DFT results

the reaction CHCCCHCCO* → CHCCCHC* + CO* on Ir(100) was studied in r²SCAN+rVV10//rev-vdW-DF2 (remark: not checked against measurements), where its reaction energy with each species adsorbed separately equals -0.49 eV.
Within r²SCAN+rVV10//rev-vdW-DF2, the reaction ZrCp2Cl* + Al(CH3)3Cl* → Zr(CH3)Cp2Cl* + Al(CH3)2Cl* on Al-terminated D023-ZrAl3(110) (remark: this method puts whole depositions too far uphill) is found to have a reaction energy with each species adsorbed separately of -0.20 eV.
Within r²SCAN+rVV10, the etch step (*Si)(*SiH)2Si• + Cl2(g) → (*Si)(*SiH)2SiCl + Cl(g) (the dangling bond taking Cl from Cl2) on Si(110) surface with each topmost Si atom bonded to one H atom (1.25 nm² cell) (remark: not checked against measurements; other bonds change too; without the halogen atom's spin-orbit coupling) is found to have a reaction energy from separated reactants to separated products of -1.66 eV and a reaction energy from separated reactants to adsorbed products of -3.38 eV.
the cleavage of SiH3Cl* into SiH3* and Cl* on the (100) face of Co/Si-terminated CoSi predosed with 1.3 iPr-amd per square nanometre (1.56 nm² cell, iPr-amd: N,N'-diisopropylacetamidinate) was studied in RPBE//rev-vdW-DF2 (remark: not checked against measurements; it may split as it lands), where its reaction energy with each species adsorbed separately equals -0.30 eV.
transfer of a CH3CH(CH2)CH3 ligand from adsorbed Al(CH3CH(CH2)CH3)2(Cp) to the Al-terminated Ni2Al3(10-11) surface, leaving Al(CH3CH(CH2)CH3)(Cp)* was studied in rev-vdW-DF2 (remark: this method puts whole depositions too far uphill; an adsorbate's ring lies on the surface, and has nearly left its metal), where its reaction energy with each species adsorbed separately equals -0.32 eV.
the reaction CuCl* + H* → Cu* + HCl* on Al-terminated θ-CuAl2(001) precovered with 19.2 H per nm² (1.46 nm² cell) was studied in RPBE//rev-vdW-DF2 (remark: this method puts whole depositions too far uphill), where its reaction energy with each species adsorbed separately equals 0.80 eV.
Within optB88-vdW//rev-vdW-DF2, the reaction Al(CH3CH(CH2)CH3)(iPr-amd)* → Al(CH3CH(CH2)CH3)* + iPr-amd* on Al-terminated NiAl(100) (iPr-amd: N,N'-diisopropylacetamidinate) (remark: this method puts whole depositions too far uphill) is found to have a reaction energy with each species adsorbed separately of -0.40 eV.
The etch step (*Ge)(*GeH)GeI2 + I2(g) → (*Ge)GeI3 + *GeHI (I2 breaking the Ge-Ge chain bond; once the site has reacted with 1 HI) on H-terminated Ge(110) with one H per top-layer Ge atom (1.36 nm² cell) was studied in r²SCAN+rVV10 (remark: not checked against measurements; other bonds change too), where its ΔE_rxn (separated reactants → product) equals -1.43 eV.
the reaction CH3CH(CH3)NH* → CH3CH(CH3)N* + H* on Ni/Si-terminated NiSi(010) (axes b < a < c) was studied in RPBE//rev-vdW-DF2 (remark: not checked against measurements), where its reaction energy with each species adsorbed separately equals -0.14 eV.
Within ωB97M-V//r²SCAN+rVV10, the ligand transfer F* + AlCl3 → Cl* + AlFCl2, which hands Cl to a top Mg atom (originally bonded to 5 F) on MgF2(110) facet (1.58 nm² cell) (remark: not checked against measurements; the ligand ends on another atom) is found to have a reaction energy from the separated reactants to the separated products of 0.09 eV.
the reaction Si3H8* → SiH3SiH2* + SiH3* on Si/Ti-terminated C54-TiSi2(131) (axes a < b < c) was studied in RPBE//rev-vdW-DF2 (remark: not checked against measurements; an adsorbate has partly split), where its reaction energy with each species adsorbed separately equals -1.37 eV.
Within RPBE//r²SCAN+rVV10, the reaction Cl* + H* → HCl(g) (recombinative desorption) at two top atoms that face each other across a trough (Al-Cl and N-H) on otherwise clean AlN(10-10) (1.23 nm² cell) (remark: not checked against measurements) is found to have an energy of the separated products relative to the initial state of 2.66 eV.